β-Ga2O3 (C2/m), S on O's site next to a vacancy of Ga, charge 0, spin 1/2, on the Ga site with 4 O at a mean 1.84 Å and the O site with 3 Ga at a mean 1.87 Å, about C1 symmetry, nucleus: S with 1 O at 1.60 Å and 1 Ga at 2.30 Å, part of the defect and with the most spin
functional: r2SCAN on HSE06 geometries
remark: a lower, rearranged state exists; the isotropic part lacks core polarization
³³S Fermi contact hyperfine coupling: 147 MHz
b(³³S) [A∥ = a + 2b]: 58.9 MHz